r2SCAN+rVV10 run on SiH3(NiPr2) on fluorinated anatase TiO2(101) (5.2 terminal and 5.2 bridging F per nm²), associative (non-dissociative) adsorption at 0.86 nm⁻² (remark: the gap nearly closes, so it's sensitive to the cell and method) finished: adsorption-induced deformation energy of the surface = 0.17 eV, ΔE_def of the adsorbate = 0.09 eV, interaction energy (E_int) of the distorted fragments, adsorbate and surface = -1.09 eV, adsorption energy contribution from nonlocal vdW correlation = -0.39 eV
r2SCAN+rVV10 run on Ti(NMe2)4 adsorbed on bare Ta(110), coverage 0.81 per nm², intact finished: adsorption-induced deformation energy of the surface = 0.78 eV, ΔE_def of the adsorbate = 2.03 eV, interaction energy (E_int) of the distorted fragments, adsorbate and surface = -6.22 eV, adsorption energy contribution from nonlocal vdW correlation = -1.23 eV
r2SCAN+rVV10 run on N2H4 adsorbate on a hydroxylated monoclinic HfO2(001) surface with a bridging OH coverage of 7.6 per nm², associative (non-dissociative) adsorption at 0.95 nm⁻² finished: adsorption-induced deformation energy of the surface = 0.65 eV, ΔE_def of the adsorbate = 0.12 eV, interaction energy (E_int) of the distorted fragments, adsorbate and surface = -2.26 eV, adsorption energy contribution from nonlocal vdW correlation = -0.31 eV, ZPE change on adsorption = 0.14 eV, maximum harmonic frequency of the adsorbate = 3513 cm-1
r2SCAN+rVV10 run on Hf(NEtMe)4 adsorbed on Si(100)-(2×1), with one F on each dimer atom, associative (non-dissociative) adsorption at 0.42 nm⁻² (remark: partly dissociated, with a bond stretched by over 18%; at best metastable, as a reacted form is lower in r2SCAN+rVV10) finished: adsorption-induced deformation energy of the surface = 2.52 eV, ΔE_def of the adsorbate = 1.70 eV, interaction energy (E_int) of the distorted fragments, adsorbate and surface = -5.45 eV, adsorption energy contribution from nonlocal vdW correlation = -0.87 eV
r2SCAN+rVV10 run on SiH2(NHtBu)2 adsorbed on a free monolayer of MoS2, with one top S in 16 missing, associative (non-dissociative) adsorption at 0.72 nm⁻² finished: adsorption-induced deformation energy of the surface = 0.00 eV, ΔE_def of the adsorbate = 0.01 eV, interaction energy (E_int) of the distorted fragments, adsorbate and surface = -0.69 eV, adsorption energy contribution from nonlocal vdW correlation = -0.55 eV
r2SCAN+rVV10 run on H2O2 on F-functionalized α-cristobalite SiO2(101) (4.9 F per nm²), associative (non-dissociative) adsorption at 0.61 nm⁻² finished: adsorption-induced deformation energy of the surface = 0.05 eV, ΔE_def of the adsorbate = 0.00 eV, interaction energy (E_int) of the distorted fragments, adsorbate and surface = -0.47 eV, adsorption energy contribution from nonlocal vdW correlation = -0.14 eV, ZPE change on adsorption = 0.05 eV, maximum harmonic frequency of the adsorbate = 3749 cm-1
r2SCAN+rVV10 run on CH4 adsorbed on fluorinated bixbyite Y2O3(111) with 9.3 F per nm², associative (non-dissociative) adsorption at 0.52 nm⁻² (remark: one of several forms of this termination) finished: adsorption-induced deformation energy of the surface = 0.01 eV, ΔE_def of the adsorbate = 0.01 eV, interaction energy (E_int) of the distorted fragments, adsorbate and surface = -0.23 eV, adsorption energy contribution from nonlocal vdW correlation = -0.10 eV, ZPE change on adsorption = 0.04 eV, maximum harmonic frequency of the adsorbate = 3164 cm-1
r2SCAN+rVV10 run on ZrCp(NMe2)3 adsorbed on Ge(100)-(2×1), with one OH and one H on each dimer, and every OH on the same side of the row, coverage 0.78 per nm², intact (remark: at best metastable, as a reacted form is lower in r2SCAN+rVV10) finished: adsorption-induced deformation energy of the surface = 2.02 eV, ΔE_def of the adsorbate = 1.46 eV, interaction energy (E_int) of the distorted fragments, adsorbate and surface = -4.60 eV, adsorption energy contribution from nonlocal vdW correlation = -0.80 eV
r2SCAN+rVV10 run on hexacarbonyl(tert-butylacetylene)dicobalt adsorbed on pristine W(110), associative (non-dissociative) adsorption at 0.67 nm⁻² (remark: partly dissociated, with a bond stretched by over 18%) finished: adsorption-induced deformation energy of the surface = 1.51 eV, interaction energy (E_int) of the distorted fragments, adsorbate and surface = -23.15 eV
r2SCAN+rVV10 run on MeOH adsorbed on fluorinated α-Al2O3(1-102), with 8.2 terminal F and 8.2 bridging F per nm², associative (non-dissociative) adsorption at 0.82 nm⁻² (remark: the surface is metastable, as it has a lower form; a bond of the surface opens) finished: adsorption-induced deformation energy of the surface = 1.01 eV, ΔE_def of the adsorbate = 0.10 eV, interaction energy (E_int) of the distorted fragments, adsorbate and surface = -3.32 eV, adsorption energy contribution from nonlocal vdW correlation = -0.15 eV, ZPE change on adsorption = 0.10 eV, maximum harmonic frequency of the adsorbate = 3200 cm-1
r2SCAN+rVV10 run on H3SiNMe2 adsorbed on the clean Au(111) surface, associative (non-dissociative) adsorption at 0.86 nm⁻² (remark: the real surface's reconstruction is left out) finished: adsorption-induced deformation energy of the surface = 0.03 eV, ΔE_def of the adsorbate = 0.09 eV, interaction energy (E_int) of the distorted fragments, adsorbate and surface = -1.06 eV, adsorption energy contribution from nonlocal vdW correlation = -0.51 eV